r²SCAN+U gives Rb<sub>3</sub>NiO<sub>2</sub>(CO<sub>3</sub>) (P-1) an E<sub>f</sub> of -1.63 eV/atom.